DFT results

r2SCAN gives Rh6MgGeAs3 [No. 187] a principal EFG component Vzz at the Mg site of 0.05 ×10²¹ V/m², a Mg quadrupolar asymmetry parameter ηQ of 0.00, a magnitude of e²qQ/h at the Mg site of 0.219 MHz, a maximum magnesium nuclear quadrupole resonance (NQR) frequency of 0.066 MHz, a principal EFG component Vzz at the Ge site of -0.49 ×10²¹ V/m² and a Ge quadrupolar asymmetry parameter ηQ of 0.00.

HSE06 predicts that Au2BaF8 [No. 97] has a computed band-gap energy of 4.5 eV.

r2SCAN shifted to the HSE06 gap predicts that Sr2GeF8 [No. 12] has a RI at 589 nm (along b) of 1.43, a RI at 589 nm (along c) of 1.44 and a refractive index n at 589 nm for polarisation normal to (100) of 1.45.

r2SCAN+rVV10 gives NpK4S5 [No. 87] a principal EFG component Vzz at the K site of 2.37 ×10²¹ V/m², a K quadrupolar asymmetry parameter ηQ of 0.02, a magnitude of e²qQ/h at the K site of 3.46 MHz and a maximum potassium nuclear quadrupole resonance (NQR) frequency of 1.73 MHz.